{"formula": "tetragonal Mg2YSnN", "sg": "P4/mmm", "case": "neutral Sn on the Y site (SnY), 30-atom host supercell, chemical potentials taken from the elemental phases", "xc": "BEEF-vdW", "remark": "doubtful: it includes the strain energy of another functional's geometry", "formation energy [eV]": 3.96}
{"formula": "TiSi3O8", "sg": "C2", "case": "neutral O vacancy (site 1 of 4), 24-atom cell, from the pure elements", "xc": "SevenNet-0 (machine-learned potential)", "formation energy [eV]": 5.50}
{"formula": "Hf3TiC2N2", "sg": "P4/mmm", "case": "neutral Ti-on-Hf antisite (next to 2 C and 4 N), 32-atom cell, from the pure elements", "xc": "r2SCAN+SOC", "formation energy [eV]": 0.36}
{"formula": "HfPt4Se10", "sg": "P-3m1", "case": "neutral Se vacancy (site 3 of 5), 45-atom cell, from the pure elements", "xc": "rev-vdW-DF2", "remark": "doubtful: it includes the strain energy of another functional's geometry", "formation energy [eV]": 1.84}
{"formula": "trigonal Hf6VSb2", "sg": "P31m", "case": "neutral Sb-site vacancy (v_Sb), 27-atom host supercell, chemical potentials taken from the elemental phases", "xc": "PBEsol", "formation energy [eV]": 3.80}
{"formula": "CoAl2TeO8", "sg": "Cmmm", "case": "neutral Co-on-Al antisite, 24-atom cell, from the pure elements", "xc": "PBEsol", "formation energy [eV]": 5.01}
{"formula": "HfMn4Ga", "sg": "F-43m", "case": "neutral Hf vacancy, 24-atom cell, from the pure elements", "xc": "PBEsol", "formation energy [eV]": 4.51}
{"formula": "KGeVCl6", "sg": "P312", "case": "neutral Cl interstitial, 27-atom cell, from the pure elements", "xc": "r2SCAN+D3(BJ)-ATM", "formation energy [eV]": -0.57}